DFT results

* (101̄0)-oriented Cd₃SSe₂ surface (P6₃mc), 7.3 Å film: HSE06 calculated smallest direct gap 2.225 eV
* (110)-oriented CaSc₄Pd₅ surface (P4/mmm), 7.0 Å film: PBEsol surface energy 1.23 J/m²
* L11 PtCu (R-3m), Mo substituting for Cu, 1 in 16: PBEsol substitution energy 0.59 eV
* (001)-oriented Pb₂CdS₃ surface (Immm), 12.1 Å film: HSE06 calculated band gap 1.86 eV
* WAl4 (Cm): r2SCAN+SOC density of states within about 0.4 eV of the Fermi level 0.300 states/eV per atom
* ordered ZnSe₀.₅Te₀.₅ (I4̄2d): N12-SX calculated smallest direct gap 2.163 eV, hole mass (harmonic mean over directions) 0.320 m_e [observed: ZnSe0.5Te0.5 (alloy, F-43m): band gap 2.12 eV]
* (110)-oriented Ir₄Ni₅ surface (I4/mmm), 11.0 Å film: PET-OMat-S (machine-learned potential) surface energy 2.50 J/m²
* Ir2ZnAl (Fm-3m), (110) surface, 10.6 Å film: LDA (remark: doubtful: it includes the strain energy of another functional's geometry) surface energy 2.49 J/m²
* MnP-type NiSi (Pnma), neutral Si-on-Ni antisite, 32-atom cell, Si-rich: r2SCAN defect formation energy 2.06 eV
* Zr2Pt3Se10 (P-3m1), Cl substituting for Se (site 4 of 5), 1 in 30: r2SCAN+D3(BJ) lattice constant a 3.728 Å, lattice constant c 28.52 Å, mean distance from the doped site to its 3 nearest neighbours 2.709 Å, change in volume per atom 0.113 %
* TaMoSe₄ (Pm): optPBE-vdW (remark: doubtful: it includes the strain energy of another functional's geometry) energy of formation -0.71 eV per atom
* PtTe₂, 2D sheet: PBEsol ionization potential 4.76 eV
* Ba2LaRhO6 (Fm-3m), (110) surface, 9.0 Å film: r2SCAN+D3(BJ) net moment 0.20 μB per atom
* Rh₅Pd (P4/mmm): LDA density of states within about 0.2 eV of the Fermi level 1.518 states/eV per atom
* (100)-oriented InAlTe₃ surface (P2₁/c), 12.4 Å film: HSE06 electron affinity 4.28 eV
* SrCa₂Cu₉ (C2/m): PBEsol (remark: doubtful: it relaxed to a cell whose proportions differ from the given one's by over 8%) energy of formation -0.07 eV per atom
* Cs2PbCl6 (P-3), neutral O interstitial, 27-atom cell: r2SCAN largest shift of a host atom 0.815 Å
* Ti₄FeRu₃Al₈ (P4̄3m): PBEsol (remark: doubtful) mean electron mass 2.87 electron masses
* In₃GaAl₄SbAs₇ (Pm): rSCAN (remark: doubtful: it includes the strain energy of another functional's geometry) energy of formation -0.45 eV per atom
* TiP₂O₆F₂ (P3̄m1), 2D sheet, 3 layers: r2SCAN hole mass (harmonic mean over directions) 1.285 m_e
* TiSn₃S₇Se (R3m), Bi_Sn defect, 1 in 6: MVS (remark: doubtful) calculated widest gap near the Fermi level 0.456 eV
* (112̄0)-oriented Ti₂GaN surface (R3m), 7.4 Å film: r2SCAN density of states within about 0.2 eV of the Fermi level 0.704 states/eV per atom
* Hf₂Ni₄ZnAl (P3̄m1): HSE06 density of states within about 0.2 eV of the Fermi level 0.515 states/eV per atom
* (112̄0)-oriented Fe₂Co₃Pd₃ surface (P3m1), 6.6 Å film: HSE06 net moment 1.69 μB per atom